First-principles data

## Rb3TlBr4 (I4/mmm)
r2SCAN+rVV10 results
shortest Tl–Br bond length: 3.33 Å
shortest Rb–Br bond length: 3.39 Å

## Ni₅Pt (C2/m)
r2SCAN results
nearest-neighbour Ni–Ni distance: 2.50 Å
shortest Ni–Pt bond length: 2.53 Å

## Pd₅In (Cmmm)
r2SCAN results
nearest-neighbour Pd–Pd distance: 2.76 Å
shortest Pd–In bond length: 2.79 Å

## Mn₅W(PO₄)₆ (P1)
r2SCAN+U results
shortest P–O bond length: 1.49 Å
shortest W–O bond length: 1.85 Å
shortest Mn–O bond length: 1.87 Å

## KNp(AsO₄)₂ (C2/m)
r2SCAN results
shortest As–O bond length: 1.62 Å
shortest Np–O bond length: 2.10 Å
shortest K–O bond length: 2.81 Å

## La₂Zn₃AlGe₄ (P-4m2)
r2SCAN results
shortest Zn–Ge bond length: 2.46 Å
shortest Al–Ge bond length: 2.60 Å
shortest La–Ge bond length: 3.25 Å

## La₄As₂S₉ (Pbcn)
r2SCAN+rVV10 results
shortest As–S bond length: 2.24 Å
shortest La–S bond length: 2.86 Å

## K4CdPu3O12 (Im-3m)
r2SCAN+U results
shortest Pu–O bond length: 1.93 Å
shortest Cd–O bond length: 2.31 Å
shortest K–O bond length: 3.00 Å

## HfPdCuAl (F-43m)
r2SCAN results
shortest Hf–Cu bond length: 2.72 Å
shortest Hf–Pd bond length: 2.72 Å
shortest Pd–Al bond length: 2.72 Å

## Na3Sn4Cl12 (Im-3)
r2SCAN+rVV10 results
shortest Na–Cl bond length: 2.75 Å
shortest Sn–Cl bond length: 2.75 Å

## HfZrInC (P-6m2)
r2SCAN results
shortest Hf–C bond length: 2.26 Å
shortest Zr–C bond length: 2.31 Å
shortest Hf–In bond length: 3.14 Å
shortest Zr–In bond length: 3.17 Å

## Ag₆Zn₂Ga (C2/c)
r2SCAN results
shortest Ag–Zn bond length: 2.69 Å
shortest Ag–Ga bond length: 2.71 Å

## Zr11Os4 (Fm-3m)
r2SCAN results
shortest Zr–Os bond length: 2.69 Å

## LaMgNiAl (Cmc2₁)
r2SCAN results
shortest La–Ni bond length: 2.60 Å
shortest Mg–Ni bond length: 2.60 Å
shortest Ni–Al bond length: 2.61 Å

## LaAg2Sn (Fm-3m)
r2SCAN results
shortest Ag–Sn bond length: 3.12 Å
shortest La–Ag bond length: 3.12 Å

## Ba₈AgSn₂ (C2/m)
r2SCAN results
shortest Ba–Sn bond length: 3.52 Å
shortest Ba–Ag bond length: 3.53 Å